* individual W atom on substrate-free graphene with an isolated C monovacancy, as adsorbed, periodic sheet model with 71 atoms: r2SCAN+rVV10 work function Φ from the vacuum level on the atom's side 3.59 eV
* TiSi2 [Fddd], free-standing 1.7 nm thick (001) film, with a the shortest axis and c the longest, 8 atomic layers, with 5.1 O atoms/nm² adsorbed in an ordered layer on the top face: DFT (r2SCAN) (remark: this method missed its lab check on elements' work functions) WF (avg. of top and bottom faces) 3.76 eV
* NbP (niobium phosphide) [I41md], isolated [110] wire in vacuum, 1.25 nm in diameter,, 36-atom Nb18P18 repeat unit: RPBE on rescaled r2SCAN geometries (remark: this method missed its lab check on elements' work functions; partly reconstructed from the ideal cut) WF 4.03 eV
* CH adsorbed on Co/Si-terminated CoSi(100), cell cross-section 1.17 nm^2: rev-vdW-DF2 Φ at 0.9 adsorbates per nm² 4.69 eV, q_Bader per adsorbate (average, 0.9 nm⁻²) -1.59 e, Φ at 3.4 adsorbates per nm² 4.39 eV, q_Bader per adsorbate (average, 3.4 nm⁻²) -1.57 e, Φ at 5.1 adsorbates per nm² 4.19 eV, q_Bader per adsorbate (average, 5.1 nm⁻²) -1.57 e